- methyl-terminated amorphous SiO2 with residual OH (2.8 Si-CH3 and 1.4 OH per nm²), a model of SiOCH, pentakis(dimethylamido)tantalum adsorbed on a full inhibitor layer of bis(dimethylamino)dimethylsilane (bound by SiMe2(NMe2)2 + H* → SiC4H12N* + C2H7N; 0.7 per nm²), 1.45 nm² periodic slab model: ωB97M-V//r²SCAN+rVV10 (remark: not checked against measurements; one patch of a glass that a learned potential made; the slab may have a lower form) molecular adsorption energy (negative if bound) -0.85 eV
- β-Si3N4(0001) slab terminated by 6.0 NH2 and 6.0 NH per square nanometer of surface, F atom (in F5H5HfN3W; bonded to W; accepting an H bond from N; one of 3 alike) of the adsorbed product of the step Hf-N-H* + WF6 → Hf-N-WF5* + HF (earlier: HfCl4 binds at N-H and loses Cl as HCl, then NH3 replaces the grafted group's Cl with NH2, releasing HCl (three times)), at a coverage of 0.67/nm²: r²SCAN ΔSCF on r²SCAN+rVV10 geometries (remark: its lab check passed, but had no case like this; the product may have lower forms) F 1s core ionization energy (relative to the vacuum level of the surface with no adsorbate, calibrated using one experimental peak) 689.05 eV
- bixbyite indium oxide, substitutional hydrogen impurity at the oxygen site, 1×10²⁰ cm⁻³ of defects in the +1 charge state, neglecting phonon-carrier scattering: HSE06 (partly with r²SCAN force constants) + T-matrix and Boltzmann transport (remark: the same calculation in r2SCAN missed its lab check on dopants that give free carriers; the defect's scattering is probably a little low; rough, as an atom is too loosely held to be harmonic) κph at T = 200 K 14.8 W/m-K, κph at T = 400 K 7.68 W/m-K, κph at T = 600 K 5.47 W/m-K
- a free-standing (001) film of 5 cation layers cut from non-polar orthorhombic (Pbcn) ZrO2, indexed on a 5.0 × 5.6 × 5.2 Å cell, bare: r²SCAN+rVV10 (remark: this method missed its lab check; the Pbcn crystal isn't quite a minimum) interlayer relaxation between cation layers 1 and 2 relative to the bulk (numbered from the surface with the higher vacuum level) -12.2 %, interlayer relaxation between cation layers 2 and 3 relative to the bulk (numbered from the surface with the higher vacuum level) 6.4 %, interlayer relaxation between cation layers 3 and 4 relative to the bulk (numbered from the surface with the higher vacuum level) -6.1 %, interlayer relaxation between cation layers 4 and 5 relative to the bulk (numbered from the surface with the higher vacuum level) 2.0 %
- EtOH adsorbed on aminated monoclinic HfO2(001), with 3.8 bridging NH2 and 3.8 bridging OH per nm², molecularly adsorbed at 0.95 per nm²: ωB97M-V//r²SCAN+rVV10 (remark: not checked against measurements; the surface is metastable, as it has a lower form) adsorption energy, negative when adsorption is favourable -1.11 eV
- amorphous InGaZnO4 of low density (4.75 g/cm³), O atom (bonded to 1 In, 1 Ga and 1 Zn at 1.84 to 2.05 Å) (the lower in coupling of 2 such), defect-free, quenched sample 5: LAK on r²SCAN geometries (remark: such values missed their lab check; a learned potential made the glass) C_Q (e²qQ/h) of ¹⁷O 4.01 MHz
- zinc-blende SiGe in F-43m, interstitial C, an ordered alloy, charge 0, atom: Ge with 4 Si at 2.37 to 2.40 Å, 3.3 Å from the defect: HSE06 ΔSCF on r²SCAN geometries (remark: such values missed their lab check; one k-point can split like atoms by about 0.3 eV) change in germanium 2p binding energy from its perfect-crystal value -0.23 eV
- amorphous multicomponent oxide with In, Ga and Zn cations in a mole ratio of 10:1:1, In atom (bonded to 6 O at 2.12 to 2.39 Å), quenched structure 1, no defects: LAK on r²SCAN geometries (remark: such values missed their lab check, which had only other elements; a learned potential made the glass) ¹¹⁵In quadrupolar coupling constant C_Q -194 MHz
- Al5W in P6322, 0.2 at.% excess Al: r²SCAN + dilute-defect thermodynamics (remark: this method missed its lab check on diffusion in compounds; a lower path may exist; may depend on the cell's size) effective activation energy of W interstitial diffusion along the c axis at 300 °C (formation + migration) 8.81 eV
- InGaZnO4 (R3m) with Al on 11.1% of the Zn sites (1.4×10²¹ cm⁻³), crystal with Ga and Zn in separate layers, periodic array of neutral dopants, at the undoped r2SCAN lattice, site symmetry m: r2SCAN (remark: not checked against measurements; the cell's shape limits the site symmetry) average first-shell distance around aluminum 1.810 Å, smallest first-neighbour distance around aluminum 1.807 Å, largest distance from Al to a nearest neighbor 1.816 Å, off-centre displacement of aluminum 0.01 Å, average nearest-neighbor distance of the replaced atom in the undoped crystal 1.987 Å
- Si2N2O (disilicon dinitride oxide) in Cmc21, #36, complex of a nitrogen-on-oxygen antisite and an interstitial hydrogen atom, q = 0, point group Cs: HSE06 at r²SCAN's lattice length of the defect's N-H bond 1.012 Å
- a-Ta2O5 with a surface OH coverage of 4.7 per nm², reaction O-H* + Ru(tmm)(CO)3 → O-Ru(CO)3(tmm·H)* (Ru(tmm)(CO)3 = tricarbonyl(trimethylenemethane)ruthenium) at a full inhibitor layer of acetylacetone (enol) (bound by Hacac + OH* → C5H7O2* + H2O; 3.1 per nm²), surface cell area 1.27 nm², p = 10 Pa: transition-state theory on rev-vdW-DF2//r²SCAN+rVV10 (remark: not checked against measurements; one patch of a glass that a learned potential made; the product can fall back, so it assumes a further step that takes 1 s; the slab has a lower form; with estimated vibrations) log10 of the net turnover frequency in s⁻¹ at 150 °C, neglecting competing reactions -18.5, log10 of the net turnover frequency in s⁻¹ at 250 °C, neglecting competing reactions -17.7, log10 of the net turnover frequency in s⁻¹ at 350 °C, neglecting competing reactions -17.1
- O2 on EtCp-precovered Ir(111) (1.2 EtCp/nm²), periodic surface cell of 1.61 square nanometres: RPBE//rev-vdW-DF2 (remark: the same calculation in rev-vdW-DF2 missed its lab check on clean surfaces) surface binding energy of the adsorbate, Eb (negative if bound) -0.92 eV
- 2H-aluminum nitride, substitutional phosphorus impurity at the aluminum site, energetically preferred configuration in each charge state: DD-r²SCAN (remark: not checked against measurements) transition level ε(0/2-) measured from the VBM 5.28 eV, dε(0/-2)/dP, referenced to the VBM 25 meV/GPa, pressure coefficient of the energy separation from the (0/-2) level up to the CBM 19 meV/GPa
- amorphous In-Zn oxide (In:Zn = 5:1), O atom (bonded to 3 In; 3.99 Å from the defect) at an O vacancy holding two H (charge 0; as two H on metals; the missing O was bonded to 3 In; nearest metals In at 2.0 Å, In at 2.1 Å, In at 2.3 Å, In at 2.8 Å and In at 3.3 Å): LAK on r²SCAN geometries (remark: such values missed their lab check; a learned potential made the glass) C_Q (e²qQ/h) of ¹⁷O 4.86 MHz
- a single Cu adatom on Cu(100) with Zr in a quarter of its top layer: transition-state theory on r²SCAN+rVV10 (remark: not checked against measurements; a lower route may have been missed; the adatom is metastable, as it's lower once it enters or rearranges the surface; the adatom is partly embedded, or the surface buckles under it; the added element's arrangement is assumed; the prefactor is assumed, and may be tenfold off) Γex per path for adatom exchange with a surface atom at 25 °C 76000 s⁻¹, Γex per path for adatom exchange with a surface atom at 100 °C 3e+06 s⁻¹, Γex per path for adatom exchange with a surface atom at 250 °C 2e+08 s⁻¹, Γex per path for adatom exchange with a surface atom at 400 °C 2.1e+09 s⁻¹